DFT results

With AK13, we obtain for Ga7P4As2Sb (R3m) a hole effective mass (harmonic mean over directions) of 0.255 m₀.